Calculated properties

Ca$_{5}$As$_{3}$ (0001) surface (space group P6$_{3}$/mcm), terminated by 2 Ca over Ca$_{3}$As$_{3}$
functional: r²SCAN+rVV10
E$_{vac}$ − E$_{F}$: 3.0 eV